Calculated properties

monoclinic Ag₂CdSnTeS₂Se in No. 8, +2.4% uniaxial strain along [010], other dimensions held by DFT-r2SCAN → calculated band gap 0.21 eV
CH2ClI in Pna21, at 4 GPa by rVV10 → calculated band gap 2.71 eV
orthorhombic Pb₃SnSeTe₂S in No. 42 by DFT-HSE06 (remark: doubtful: the cells may differ in a second way, such as a distortion that only some of them made, so their differences needn't come from the stated change) → calculated band gap 0.63 eV
tetragonal CaPbSn₂O₆ in No. 123 by DFT-r2SCAN → calculated band gap 2.41 eV